Calculated properties

When orthorhombic Ba2HfO4 (No. 55) is calculated with PBEsol, the lowest optical phonon at the zone centre (negative if imaginary) is 20.90 cm⁻¹, the mean electronic relative permittivity is 4.447 and the long-wavelength refractive index (mean over directions) is 2.109.
When trigonal KAgZrF6 (No. 149) (pressure: 5 GPa) is calculated with PET-MAD-S 1.6 (machine-learned potential), the volume is 16 Å³ per atom.
We ran r²SCAN+D3(BJ) on hexagonal LiCaBi (No. 186) and found that its calculated band gap is 1.5 eV.
We ran HSE06 on rhombohedral Ca2Rh3Ni (No. 166) (uniaxially strained by -1% along [1-100]) and found that its volume is 17 Å³ per atom.
When VNi6In (P4/mmm) is calculated with PBEsol (remark: doubtful), the phonon-limited resistivity at 300 K is 15 μΩ cm.
We ran PET-OMAD-S (machine-learned potential) on monoclinic Be4Si3CN8 (No. 5) (uniaxially strained by -3.6% along [001]) and found that its energy relative to the unstrained cell is 16.02 meV/atom and its uniaxial stress, positive in tension is -17.97 GPa.
We ran AM05 on monoclinic BaSnS2 (No. 6) and found that its formation energy is -1.3 eV per atom.
We ran WC on tetragonal copper nitroprusside (FeCuC5N6O) and found that its largest spin moment on one atom is 0.632 μB.
We ran LDA on CaAgSeI (R-3m) and found that its hole mass (harmonic mean over directions) is 0.759 m_e.
When Br3F (Cmc21) is calculated with HSE06+BSE, the binding energy of the lowest direct exciton is 1.755 eV and the energy of the lowest bright exciton is 1.873 eV.
When tetragonal V8Au (No. 139) (ε_biax = +2% in the (001) plane, all other strains zero) is calculated with PET-OMat-S (machine-learned potential), the lowest optical phonon at the zone centre (negative if imaginary) is 96.40 cm⁻¹.
We ran HSE06 on cubic Y4O (No. 221) and found that its volume is 25 Å³ per atom.